Calculated properties

Compound & Space group & System & Theory & Remark & Result \\
\hline
HN(CH3)2 adspecies on the Al termination of NiAl(100) & - & - & optB88-vdW//rev-vdW-DF2 & the same calculation in rev-vdW-DF2 missed its lab check on binding energies & Gibbs adsorption energy within the harmonic approximation at 200 °C and 10 Pa -0.13 eV; Gibbs adsorption energy within the harmonic approximation at 300 °C and 10 Pa 0.12 eV; Gibbs adsorption energy within the harmonic approximation at 400 °C and 10 Pa 0.37 eV \\
rutile MgF2 & - & interstitial gold atom (Au_i) & DD-RSH-CAM & a lower state may be missing; the guest may have taken a host atom's site; this method missed its lab check on levels & E_ZPL (electron capture, initial charge +2) 8.21 eV; reorganization energy for electron capture by the q = +2 defect 2.20 eV; average phonon energy ⟨ħω⟩ for electron trapping at a defect of charge +2 62 meV; Huang–Rhys factor (lower bound) for electron capture in the +2 charge state 35.5; classical barrier for electron capture by multiphonon emission at a center of charge +2 4.09 eV; emission maximum assuming radiative electron capture by a center of charge +2 6.01 eV \\
Na2Si2O5 in non-crystalline form & - & one triplet O2 molecule, at one cell's bottleneck, in a ring of 3 Na, 3 Si and 6 O atoms, centred 1.8 Å from the nearest atom of the undisturbed glass, closest contact O to Na 2.35 Å & rev-vdW-DF2 on r2SCAN+rVV10 geometries & not checked against measurements; a learned potential made the glass; bonds of the glass change; the search can miss sites where the gas takes an electron or reacts; one of the path's saddles is unconfirmed, so the barrier may be too low & activation energy for permeation, from the gas phase to the top of the easiest path through the glass 0.87 eV; bottleneck energy of the easiest diffusion path through the glass, relative to the most stable site 0.89 eV \\
amorphous indium zinc oxide with an atomic In:Zn ratio of 1:3 & - & O atom (of a hydroxyl; neighbours Zn at 1.97 Å (which has 4 O), Zn at 2.07 Å (4 O), In at 2.27 Å (5 O); H at 0.969 Å; 0.97 Å from the defect) at interstitial H (charge +1; as a hydroxyl; nearest metals Zn at 2.4 Å, Zn at 2.5 Å, Zn at 2.7 Å, In at 2.8 Å and Zn at 3.0 Å), smeared by 1 eV, energy axis anchored to the peak position measured for ZnO & r2SCAN with a full core hole & not checked against measurements; a learned potential made the glass & σ_peak (O K-edge absorption, 1st of 3 peaks) 1.38 Mb; O K-edge XAS intensity at the top of peak 2 of 3 (as a cross section) 1.00 Mb; absolute height of the 3rd of 3 oxygen K-edge absorption peaks 0.50 Mb \\
amorphous In-Ga-Zn oxide (In:Ga:Zn = 1:3:2) & - & O atom (bonded to 1 In and 2 Zn; 3.46 Å from the defect) at interstitial H (charge -1; as a hydroxyl; nearest metals Zn at 2.6 Å, Zn at 2.7 Å, Ga at 2.7 Å, In at 2.8 Å and Ga at 2.9 Å) & r2SCAN & not checked against measurements; a learned potential made the glass; metals trap two of the electrons, and in HSE06 such forms are almost never as stable as charge +1; without the cell's charged background, about 0.2 eV higher per unit of positive charge; with the core hole its sign may differ & O 1s binding energy shift without final-state effects, relative to the O average in the defect-free film -0.49 eV; initial-state contribution to the O 1s binding energy shift, referenced to the same atom with no defect present 0.15 eV \\
the aqueous cleavage of the Si-O bond of SiF3-OAl(OH)2(H2O) (a cluster model of a silicate of Al) by water & - & 3 further explicit waters, in pure water, associative path & ωB97M-V/SMD//B3LYP-D4 & this method missed its lab check; the metal has fewer neighbors than in many solids, so may react far more easily than its film; the metal may hold too few waters; forms with a further bridge, which can be much lower, were left out & maximum Gibbs energy rise from the reactants or any minimum to a later transition state at 25 °C 41.6 kJ mol⁻¹; base-10 logarithm of the per-bond Eyring rate (s⁻¹) in neat water at 25 °C 5.5 \\
Si2Cl6 adsorbed on aminated monoclinic HfO2(001), with 3.8 bridging NH2 and 3.8 bridging OH per nm² & - & not dissociated, surface concentration 0.95E14 cm-2 & ωB97M-V//r2SCAN+rVV10 & not checked against measurements; the surface is metastable, as it has a lower form & ΔE_ads (negative means binding) -1.87 eV \\
Ni2Al3 & P-3m1, no. 164 & aluminum-site iron (Fe_Al), most stable of the symmetry-inequivalent sites, chemical-potential limits from the pure elements or the onset of spontaneous vacancies, other compounds neglected & PBEsol on r2SCAN geometries & not checked against measurements & Fe impurity formation energy in the Ni-rich limit, referenced to bulk Fe 0.85 eV; Fe impurity formation energy in the Al-rich limit, referenced to bulk Fe 1.88 eV \\
β-Si3N4(0001) with surface densities of 6.0 nm⁻² for NH2 and 6.0 nm⁻² for NH & - & band of the Mo-N stretch of N bonded to Mo and Si (mixed with the Si-N stretch of N bonded to Mo and Si; twist of NH2 bonded to two Si; one mode per cell) at the reacting site after the step N-H* + MoF6 → N-MoF5* + HF, supercell cross-section 1.5 nm² & rev-vdW-DF2 & such values missed their lab check in r2SCAN+rVV10; other bonds also changed, which the equation doesn't show; the product may have lower forms & harmonic frequency 1069 cm^-1 \\
vapor-phase conversion of RhF6 and Zn(C2H5)2 into Rh(C2H5)F5 and Zn(C2H5)F by exchange of ligands & - & - & PBE0-D3(BJ)//ωB97X-D3(BJ) & not checked against measurements; a species has a lower, rearranged form; a species is a high-lying quartet, not what would really form & reaction enthalpy ΔHr (298 K) -227.5 kJ mol⁻¹ \\
MoSi2 & I4/mmm, no. 139 & cleavage along a (001) plane doped with W at Mo sites, C11b-type structure, W coverage 2.44 nm⁻² (1 per 4 in-plane primitive cells), neutral supercell, cut across a 1.33 Å interplanar gap, both faces Si-terminated & r2SCAN & not checked against measurements & change in the work of rigid separation from the pure host value, per tungsten atom 0.12 eV; critical cleavage stress σc for rigid separation 35.7 GPa; change in peak cohesive stress (σ_max − σ_max,pure)/σ_max,pure 0.9 % \\
Re_5 on 2D hexagonal BN (monolayer) & - & most stable 3D or vertical isomer & r2SCAN+rVV10 & - & shortest Re-Re bond length in the cluster 2.27 Å; min. distance to a surface nitrogen atom 2.26 Å; net Bader charge of the cluster 0.48 e; net spin magnetisation of the cluster by Hirshfeld partitioning 2.8 μB; E_adh (vs. isolated cluster at its as-adsorbed geometry, positive if bound) 2.18 eV \\
cleavage of the In–As bond by aqueous OH⁻ in the In(OH)2(H2O)-AsH2 cluster model of InAs & - & 1 M etchant, +4 explicit H2O, hydrolytic cleavage & ωB97M-V/C-PCM//B3LYP-D4 & this method missed its lab check; the metal has fewer neighbors than in many solids, so may react far more easily than its film; the metal may hold too few waters; ωB97M-V's barriers on metals are below measured ones & maximum Gibbs energy rise from the reactants or any minimum to a later transition state at 25 °C 108.6 kJ mol⁻¹; per-bond log10 TST rate (rate in s⁻¹) for 1 M etchant at T = 25 °C -6.2 \\
amorphous 1:2:1 indium-gallium-zinc oxide & - & O atom (of those within 4 Å) whose 1s level changes most at an O vacancy holding one H (charge +1) & HSE06 on r2SCAN geometries & such values missed their lab check; a learned potential made the glass; some sites include a lasting rearrangement of the glass & mean absolute value of C_Q(O-17) over the 3 sites bonded to 1 In, 1 Ga plus 1 Zn 6.02 MHz \\
amorphous indium zinc oxide with an atomic In:Zn ratio of 1:5 & - & O atom (bonded to 4 Zn; 3.56 Å from the defect) at an O vacancy (charge 0; the missing O was bonded to 2 In and 2 Zn; nearest metals In at 1.5 Å, Zn at 2.0 Å, In at 2.5 Å, Zn at 2.5 Å and Zn at 3.3 Å) & HSE06 on r2SCAN geometries & such values missed their lab check; a learned potential made the glass; includes a lasting rearrangement of the glass & ¹⁷O C_Q 3.33 MHz \\
reactant complex of the gas-phase ligand exchange MoOCl3 + Al(N(CH3)2)3 → MoO(N(CH3)2)Cl2 + Al(N(CH3)2)2Cl & - & doublet state & PBE0-D3(BJ)//ωB97X-D3(BJ) & not checked against measurements & enthalpy at 298 K with respect to the infinitely separated reactants -175.1 kJ mol⁻¹ \\